CdEuSi [No. 194] / r²SCAN / net magnetization: 2.33 Bohr magnetons per atom
C4Ta5W [No. 194] / r²SCAN / net magnetization: 0.00 Bohr magnetons per atom
Ca2CuMnO5 [No. 47] / r2SCAN+U / net magnetization: 0.00 Bohr magnetons per atom
Nb2O12Zr5 [No. 44] / r²SCAN / net magnetization: 0.00 Bohr magnetons per atom
CsKTe [No. 61] / r²SCAN / net magnetization: 0.00 Bohr magnetons per atom
BaHgAl [Pnma] / LDA / net magnetization: 0.00 Bohr magnetons per atom
CdMgN6W3 [No. 146] / GGA-PBE / net magnetization: 0.00 Bohr magnetons per atom
F3FeNiO [No. 4] / r2SCAN+rVV10 / net magnetization: 0.00 Bohr magnetons per atom